[GGA-PBEsol] FeSi-type AlPd, under biaxial strain of +1% in the (001) plane (remark: without LO-TO splitting): top zone-centre optical mode = 340 cm^-1
[PET-MAD-S 1.6 (machine-learned potential)] ordered AlP0.8Sb0.2 [No. 82]: θ_D^el = 454.9 K